DFT results

[HSE06] α-quartz silica, point defect Os_Si, charge -1, spin 3/2, about C2 symmetry, nucleus: O with 1 Si at 1.60 Å and 1 Os at 1.93 Å, 1.93 Å from the atom with the most spin, mean of 2 alike: isotropic ¹⁷O HFCC = -1.51 MHz, axial component of the ¹⁷O hyperfine tensor, (A∥ − A_iso)/2 = 4.71 MHz, ¹⁷O quadrupolar coupling constant CQ = -3.90 MHz, quadrupolar asymmetry parameter ηQ = 0.71, net unpaired spin inside the atomic Voronoi polyhedron = 0.176 electrons, local s-channel spin population (PAW-sphere projection) = 0.001 electrons
[harmonic transition-state theory on optB88-vdW//rev-vdW-DF2] the reaction SiH2Cl2* → SiH2Cl* + Cl* on Si-terminated NbSi2(10-12) precovered with 16.9 Nb per nm², 1.53 nm² cell (remark: the same calculation in rev-vdW-DF2 missed its lab check on clean surfaces' barriers; the surface itself rearranges; an adsorbed state may be short-lived; it may split as it lands; the layer has a lower arrangement that the search missed; the layer is metastable; further bonds break past the saddle): log10(kf/s⁻¹) at 200 °C = 12.7, log10(kf/s⁻¹) at 300 °C = 12.6, log10(kf/s⁻¹) at 400 °C = 12.6
[r2SCAN] baddeleyite-type hafnium oxide, Si_Hf–Ti_Hf, charge 0: Bader partial charge q on one hafnium atom lying 4.2 Å from the defect center = 2.65 e, Bader partial charge q on one oxygen atom lying 4.3 Å from the defect center = -1.32 e, Bader partial charge q on one hafnium atom lying 5.1 Å from the defect center = 2.65 e
[r2SCAN molecular dynamics] InGaZnO4 (IGZO), PKA on the O sublattice, layered, Ga/Zn-ordered structure, axes b < a < c, bonded to 2 Ga and 2 Zn, 182-atom cell at 0 K, kicked along [-0.03 -1 -0.16], 44° from pointing at a bonded neighbour, on a line that passes 0.7 Å from the Ga atom 3.9 Å ahead, one trajectory after a recoil of 17.2 eV (remark: may be off, as a trajectory didn't conserve energy well): In–In distance of closest approach in the simulation cell = 3.12 Å, minimum In–O pair separation r_min attained in the simulation box = 1.96 Å, minimum In–Zn pair separation r_min attained in the simulation box = 3.20 Å, O–O distance of closest approach in the simulation cell = 1.35 Å, minimum O–Zn pair separation r_min attained in the simulation box = 1.51 Å, Zn–Zn distance of closest approach in the simulation cell = 2.67 Å